DFT results

With LAK on r²SCAN geometries, we obtain for an O atom (bonded to 2 Ga and 1 Zn; 3.13 Å from the defect) at an O vacancy (charge +2; the missing O was bonded to 1 In, 1 Ga and 2 Zn; nearest metals Zn at 2.1 Å, In at 2.2 Å, Zn at 2.3 Å, Ga at 2.6 Å and Ga at 3.6 Å) in amorphous InGaZnO4 (cooled at 3 K/ps) (remark: such values missed their lab check; a learned potential made the glass; includes a lasting rearrangement of the glass) a ¹⁷O C_Q of 5.78 MHz. Calculations on a recoiling O atom in SiO2 (α-quartz structure, bonded to 2 Si, 180-atom cell at 0 K, kicked along [0.45 0.55 -1 -0.62], 48° from pointing at a bonded neighbour, on a line that passes 0.6 Å from the O atom 4.5 Å ahead, one trajectory after a recoil of 22.6 eV) with HSE06 on r²SCAN geometries (remark: not checked against measurements) yield a maximum potential energy along the trajectory relative to the perfect crystal of 16.67 eV.